Computed values

At the DFT-r2SCAN level, the (010) surface plane of ordered Hf0.5Zr0.5O2 in P21/c shows a surface energy of 1.40 J/m².
At the r²SCAN+rVV10 level, the (111) surface plane of C4S6 in P21/c shows a surface energy of 0.21 J/m².